Computed values

clean (0001) surface of ruthenium, N atom (in C8H20N2Si; bonded to 2 C and Si, and to Ru of the surface) of reacted SiH2(NEt2)2 (split into C8H20N2Si (on Ru) and 2 × H (on Ru)), coverage 0.63 per nm² by RPBE ΔSCF on r2SCAN+rVV10 geometries (remark: its lab check passed, but had no case like this; other products may be lower) => N 1s BE (vs. EF, one-point calibration to experiment) 398.83 eV
oxygen vacancy (V_O) close to the interface between amorphous HfO₂ and amorphous In₃GaZn₂O₈, 5.1 Å into the amorphous HfO2 from interface 1, total charge 0, reaction: the O vacancy + H2 → 2 H on its cations by r2SCAN (remark: one path at one site in one model; may include a change elsewhere in the stack; only H's modes are counted; not checked against measurements) => ZPE correction to the forward barrier (H) -0.161 eV, change in forward barrier height due to zero-point energy, deuterated -0.114 eV, zero-point contribution to the barrier of the back reaction with hydrogen -0.129 eV, ΔZPE‡_rev (D) -0.091 eV, zero-point energy of the products minus that of the reactants, with hydrogen -0.032 eV, ZPE(final state) − ZPE(initial state), D isotope -0.023 eV
short-circuited Mo(110)/Hf₀.₅Zr₀.₅O₂(001)/Mo(110) capacitor with a polar Pca2_1 film, 8 cation planes thick, ordered alloy, bcc Mo strained to fit the film, abrupt single-domain model, polarization counted from cubic fluorite, with 1/2 O added for each outermost cation at its top interface, polarized away from the top interface by r2SCAN+rVV10 (remark: the same calculation in HSE06 missed its lab check) => Φn (P pointing away from the interface) 1.41 eV, electron barrier Φe at the interface with positive bound polarization charge 1.39 eV, hole barrier Φh at the interface with negative bound polarization charge 3.19 eV, hole injection barrier at the electrode to which the polarization points 3.21 eV
cubic InP (No. 216), P-site Sn at the (111) ISF, charge -1 by r2SCAN (VASP) (remark: not checked against measurements; uncertain by about 0.005 eV from the potential step across the fault) => dopant segregation energy at the site closest to the fault plane, taken from the side of the polar fault with the lower dopant energy, negative values meaning segregation is favored 0.017 eV, minimum segregation energy over sites near the planar fault, for the side of the polar fault on which the defect has the lower energy, negative if bound to the fault 0.006 eV